Computed values

With r2SCAN+U, we obtain for ZnNiMn$_{2}$O$_{6}$ (R3) a net magnetic moment μ of 0.4 μB per atom. With r2SCAN, we obtain for TcCo (Pmma) a net magnetic moment μ of 0.0 μB per atom. With r2SCAN, we obtain for Ba$_{2}$Sn$_{3}$Ge$_{3}$ (P$\bar{6}$m2) a net magnetic moment μ of 0.0 μB per atom. With r2SCAN, we obtain for AuGaI4 (I-4) a net magnetic moment μ of 0.0 μB per atom. With r2SCAN+rVV10, we obtain for TiSBr (Pmmn) a net magnetic moment μ of 0.0 μB per atom. Calculations on SrMgCoH$_{6}$ (P4/nmm) with r2SCAN (remark: the magnetic order is undecided) yield a net magnetic moment μ of 0.0 μB per atom. Calculations on Mg$_{5}$CdS$_{6}$ (C2/m) with r2SCAN yield a net magnetic moment μ of 0.0 μB per atom. With HSE06, we obtain for LaBiO$_{3}$ (R$\bar{3}$) a net magnetic moment μ of 0.0 μB per atom. Calculations on HgCd(CO3)2 (R-3) with HSE06 yield a net magnetic moment μ of 0.0 μB per atom. Calculations on TaO2Br (Im-3) with r2SCAN yield a net magnetic moment μ of 0.0 μB per atom. Calculations on Hf2CN (P63/mmc) with r2SCAN yield a net magnetic moment μ of 0.0 μB per atom. With r2SCAN+rVV10, we obtain for MoB$_{2}$Te$_{4}$ (P$\bar{6}$m2) a net magnetic moment μ of 0.0 μB per atom. With BEEF-vdW, we obtain for BaRe$_{2}$Os$_{4}$B$_{2}$ (I4/mmm) a net magnetic moment μ of 0.0 μB per atom. Calculations on Co$_{5}$Pt (R$\bar{3}$m) with r2SCAN yield a net magnetic moment μ of 1.6 μB per atom. With r2SCAN, we obtain for SrLaGaSnO$_{6}$ (P2$_{1}$) a net magnetic moment μ of 0.0 μB per atom. With r2SCAN, we obtain for AgAu$_{3}$O$_{6}$ (P1) a net magnetic moment μ of 0.0 μB per atom. Calculations on SrLa$_{2}$O$_{4}$ (Pnma) with r2SCAN yield a net magnetic moment μ of 0.0 μB per atom. Calculations on Li$_{2}$Ag$_{4}$Te$_{3}$ (P2/c) with r2SCAN+D4 yield a net magnetic moment μ of 0.0 μB per atom. With r2SCAN, we obtain for Cd$_{2}$ZnS$_{3}$ (Imm2) a net magnetic moment μ of 0.0 μB per atom. Calculations on SrAg$_{4}$Au (P$\bar{6}$m2) with PBEsol yield a net magnetic moment μ of 0.0 μB per atom. Calculations on Y$_{3}$InC$_{2}$ (Pmmn) with r2SCAN yield a net magnetic moment μ of 0.0 μB per atom. With r2SCAN, we obtain for CsLaSiO4 (Pnma) a net magnetic moment μ of 0.0 μB per atom. With optB86b-vdW, we obtain for PbSnC4N2H16I4Br2 (P1) a net magnetic moment μ of 0.0 μB per atom. With HSE06+D3, we obtain for K$_{2}$TeSe (P31m) a net magnetic moment μ of 0.0 μB per atom. Calculations on K$_{2}$TaSbO$_{6}$ (Fm$\bar{3}$m) with HSE06 yield a net magnetic moment μ of 0.0 μB per atom. With r2SCAN+rVV10, we obtain for Ba$_{2}$PbBi$_{2}$ (Immm) a net magnetic moment μ of 0.0 μB per atom. Calculations on ScZr$_{4}$N$_{5}$ (I4/m) with r2SCAN yield a net magnetic moment μ of 0.0 μB per atom. Calculations on AgBTe$_{2}$ (I$\bar{4}$2d) with HSE06+D3 yield a net magnetic moment μ of 0.0 μB per atom. Calculations on Ru$_{4}$BeSi$_{2}$ (Pnma) with r2SCAN yield a net magnetic moment μ of 0.0 μB per atom. With r2SCAN, we obtain for Cu$_{2}$AlBSe$_{4}$ (I$\bar{4}$) a net magnetic moment μ of 0.0 μB per atom. Calculations on Ge$_{3}$Te$_{2}$Se (P3m1) with r2SCANh yield a net magnetic moment μ of 0.0 μB per atom. Calculations on Sr$_{7}$LaBi$_{6}$Br$_{2}$ (Cm) with r2SCAN+rVV10 yield a net magnetic moment μ of 0.0 μB per atom.